DFT results

## monoclinic HfO₂ in P2₁/c, complex of a Hf vacancy and an interstitial H atom
DFT-HSE06 results
metastable E(2-/-) - E_VBM: 2.03 eV
metastable E_CBM - E(2-/-): 3.66 eV
metastable E(3-/2-) - E_VBM: 1.55 eV
metastable E_CBM - E(3-/2-): 4.14 eV